Computed values

r²SCAN+rVV10 run on Na3NdBi4 in No. 123 finished: ΔEf = -0.6 eV per atom
r²SCAN run on LuCuSn in No. 186 finished: theoretical density = 9.69 g/cm³, energy above the lowest-energy combination of other phases = 14 meV/atom, cohesion energy = 4.43 eV per atom, total density of states (TDOS) at EF = 0.12 per eV per atom